DFT results

When Hg substituting for Al (site 1 of 3) in WAl5 (P6322) (1 in 30) is calculated with MS-B86bl, the N(E) within ~0.4 eV of E_F is 0.208 states/eV per atom.

When neutral interstitial gold in Sr-Au-Zn compound Sr₂AuZn₃ (Fmmm) (36-atom supercell, referenced to the pure elements) is calculated with DFT-PBEsol, the defect formation energy is 0.14 eV.

We ran PBEsol+DMFT on a neutral sodium vacancy defect in sodium iron bismuth oxide NaFe₂BiO₆ (R3) (40-atom supercell) and found that its largest paramagnetic-state d-shell local moment at long times is 3.949 μB and its maximum short-time (τ = 0) d-shell moment is 4.085 μB.

When the (11-20) surface of Co-Ni-Cu compound Co₃NiCu₂ (P-6m2) (4.9 Å thick layer) is calculated with DFT-r2SCAN, the average nearest-neighbor distance is 2.379 angstrom, the geometric slab thickness excluding atomic radii is 3.635 angstrom and the shortest interatomic distance is 2.356 angstrom.

When bcc Hf is calculated with LDA (VWN), the N(E) within ~0.4 eV of E_F is 1.913 states/eV per atom.

We ran optPBE-vdW on the (11-20) surface of B4P3As (P3m1) (4.8 Å film) and found that its electron affinity (EA) is 5.64 eV.

We ran DFT-PBEsol on barium-site strontium in barium cobalt silicide BaCoSi₂ (Pmmn) (sublattice concentration 1/8) and found that its substitution energy E_sub is 0.07 eV.

When the (010) surface of delta-PtBi₂ (10.2 Å thick layer) is calculated with DFT-HSE06, the electron work function is 4.24 eV.

When K5PtAgO2 (P4/mmm) is calculated with DFT-PBEsol, the N(E) within ~0.4 eV of E_F is 0.733 states/eV per atom.

We ran DFT-HSE06 on neutral interstitial ruthenium in calcium ruthenium boride CaRuB (P4/nmm) (24-atom supercell) and found that its N(E) within ~0.4 eV of E_F is 0.410 states/eV per atom.

When a sheet of Ca₂SCl₂ (R-3m) (thickness 1 layer) is calculated with r2SCAN+D3(BJ), the cleavage energy is 0.19 J/m².

When a neutral selenium vacancy defect (next to 3 K, 1 Sr and 2 Th) in potassium strontium thorium selenide K₂SrThSe₄ (P2/m) (32-atom supercell, referenced to the pure elements) is calculated with DFT (LDA) (remark: doubtful: it includes the strain energy of another functional's geometry), the defect formation energy is 4.72 eV.

We ran DFT-HSE06 on a neutral gallium vacancy defect (site 1 of 3) in Ga₇N₃As₄ (R3) (42-atom supercell) (remark: doubtful) and found that its M_tot per cell is 0.500 μB and its maximum spin magnetic moment on a single atom is 0.125 μB.

When a neutral zinc antisite on the selenium site (site 5 of 6) in cadmium zinc selenide Cd₅ZnSe₆ (P3m1) (36-atom supercell) is calculated with HLE16, the M_tot per cell is 1.993 μB and the maximum spin magnetic moment on a single atom is 0.232 μB.

We ran optB86b-vdW on Cu substituting for Mn in MnAl6 (Cmcm) (1 in 4) and found that its N(E) within ~0.4 eV of E_F is 0.358 states/eV per atom.

We ran DFT-PBEsol on silicon-site lead (6-fold site) in scandium zirconium nickel silicide Sc₂ZrNi₄Si₄ (Immm) (sublattice concentration 1/16) and found that its N(E) within ~0.4 eV of E_F is 0.542 states/eV per atom.

We ran DFT-HSE06 on the calcium scandium boride CaScB₄ (P6/mmm) and found that its N(E) within ~0.4 eV of E_F is 0.162 states/eV per atom.

When the (11-20) surface of Y2NiAs2 (P63/mmc) (8.1 Å film) is calculated with DFT-r2SCAN, the theoretical min. direct gap is 0.232 eV.

When Hf substituting for W (site 1 of 2) in TiTaW2Co12 (Amm2) (1 in 4) is calculated with DFT-r2SCAN, the N(E) within ~0.4 eV of E_F is 0.814 states/eV per atom.

We ran BEEF-vdW on gallium-site silicon in Sc-Pt-Ga compound Sc₄Pt₃Ga (R-3m) (sublattice concentration 1/4) and found that its N(E) within ~0.4 eV of E_F is 0.657 states/eV per atom.

When the (110) surface of Ti-Fe compound Ti₂Fe (I4/mmm) (10.4 Å thick layer) is calculated with DFT-HSE06 (remark: doubtful: it includes the strain energy of another functional's geometry), the E_surf is 2.32 J/m².

We ran DFT-HSE06 on the Mn-Fe-Ni compound MnFe₂Ni (R-3m) and found that its net magnetic moment μ is 2.46 Bohr magnetons per atom.

When the (100) surface of silver manganese oxide AgMnO₂ (C2/m) (10.7 Å thick layer) is calculated with PBEsol+SOC (remark: not the ground state; doubtful: it includes the strain energy of another functional's geometry), the E_surf is 0.36 J/m².

When a neutral interstitial copper atom in Ga₂Al₄P₃Sb₃ (Pm) (48-atom supercell) is calculated with revTPSS, the theoretical energy of the lowest unoccupied state relative to the highest occupied state is 0.000 eV.

We ran DFT-PBEsol on the (010) surface of AgGeSiP₃ (Cm) (7.5 Å thick layer) and found that its valence band maximum below the vacuum level is 5.25 eV.

When ScGe2Sb3Te8 (Cm) is calculated with r2SCAN+rVV10, the formation energy per atom is -0.15 eV/atom.

We ran DFT-r2SCAN on a neutral aluminum antisite on the gallium site in indium gallium aluminum antimonide InGa₂AlSb₄ (Amm2) (32-atom supercell) and found that its theoretical largest energy gap near the Fermi level is 0.482 eV and its theoretical energy of the lowest unoccupied state relative to the highest occupied state is 0.482 eV.

We ran HISS on the (110) surface of Pt3Ag2 (I4/mmm) (3.9 Å film) (remark: doubtful) and found that its N(E) within ~0.2 eV of E_F is 0.500 states/eV per atom.

When the (110) surface of Ca-La-Y compound Ca₂LaY (P4mm) (7.9 Å thick layer) is calculated with DFT-HSE06 (remark: doubtful: it includes the strain energy of another functional's geometry), the E_surf is 0.62 J/m².

When the (100) surface of lanthanum ruthenium germanide LaRuGe (P4/nmm) (8.6 Å thick layer) is calculated with DFT (LDA), the electron work function is 3.50 eV.

When barium-site cesium in barium calcium fluoride Ba₂CaF₆ (Immm) (sublattice concentration 1/8) is calculated with DFT-r2SCAN, the M_tot per cell is 1 μB and the maximum spin magnetic moment on a single atom is 0.152 μB.

We ran MS-PBEl on the (110) surface of Mg2GeO4 (Pbam) (8.9 Å film) and found that its valence band maximum below the vacuum level is 5.03 eV.